Simulation summary

Formula; Space group; Functional; Electron effective mass m_e* along the a direction [m_0]
Rb₂NaCoF₆; Immm, No. 71; r2SCAN+U; 12